Computed values

[PBE] C15 Pt2Na [Fd-3m], (111) slab, another termination: surface energy = 1.12 J/m2
[r2SCAN] PbPd2Ba2 [C2/c], (31-1) slab: surface energy = 0.55 J/m2
[PBE] CrB-type NiB, (010) slab, nonmagnetic calculation: surface energy = 1.79 J/m2
[r2SCAN] Al8ZnAs9 [I-4m2], (101) slab: surface energy = 0.99 J/m2
[PBE] Be2PtPd [Fm-3m], (111) slab: surface energy = 1.79 J/m2
[r2SCAN] Ni2YSi2 [I4/mmm], (103) slab, nonmagnetic calculation: surface energy = 1.58 J/m2
[r²SCAN+rVV10] Ti2K2As2H [I4/mmm], (001) slab: surface energy = 0.16 J/m2
[r2SCAN] face-centered cubic Pa, (100) slab: surface energy = 1.92 J/m2
[r2SCAN] ThRu3B2 [P6/mmm], (20-21) surface: surface energy = 2.14 J/m2
[r2SCAN] Ga3Ni2Ba [Cmcm], (100) slab, nonmagnetic calculation: surface energy = 1.01 J/m2
[r2SCAN] NiPrSb [P63/mmc], (10-12) slab, nonmagnetic calculation: surface energy = 0.95 J/m2
[r2SCAN] Pt3Er4 [R-3m], (01-12) slab: surface energy = 1.17 J/m2
[PBE] ThZn2 [P6/mmm], (10-11) surface: surface energy = 1.04 J/m2
[PBE] Ga4Ba [I4/mmm], (103) slab: surface energy = 0.67 J/m2
[r²SCAN+rVV10] Tc2VTi [Fm-3m], (111) slab: surface energy = 3.51 J/m2
[r²SCAN+rVV10] InTeI [P21/c], (101) surface: surface energy = 0.22 J/m2
[r2SCAN] Pt3Si [I4/mcm], (211) slab: surface energy = 1.56 J/m2
[r²SCAN+rVV10] NiTh [Cmcm], (111) slab: surface energy = 1.36 J/m2
[r2SCAN] Ta2Sb [P4/nmm], (001) slab: surface energy = 0.11 J/m2
[PBE] LiPt2Al [Fm-3m], (210) surface: surface energy = 1.56 J/m2
[r²SCAN+rVV10] SnPtAc [P21/c], (100) slab: surface energy = 0.86 J/m2
[r2SCAN] CdTi2N [P63/mmc], (10-12) slab: surface energy = 1.92 J/m2
[r2SCAN] TiZnLa2O6 [R-3], (11-20) slab: surface energy = 1.12 J/m2
[r2SCAN] AcPdSi [I41md], (112) surface: surface energy = 0.99 J/m2
[PBE] fluorite-type Ga2Au, (100) slab: surface energy = 0.69 J/m2
[PBE] Zr2Ir [I4/mcm], (101) surface: surface energy = 1.76 J/m2
[r2SCAN] W2Sc [Fd-3m], (110) slab: surface energy = 2.60 J/m2
[r²SCAN+rVV10] AuPt4Cs2P2 [Cmmm], (010) slab, another termination: surface energy = 0.92 J/m2
[r²SCAN+rVV10] Cs2Nb2O5S [P-1], (010) surface: surface energy = 0.28 J/m2
[PBE] CaBaSi [Pnma], (011) slab: surface energy = 0.58 J/m2
[r²SCAN+rVV10] NaTaF6 [R-3], (11-26) surface: surface energy = 0.30 J/m2
[r²SCAN+rVV10] CdPb2I6 [P-31m], (2-1-12) slab: surface energy = 0.19 J/m2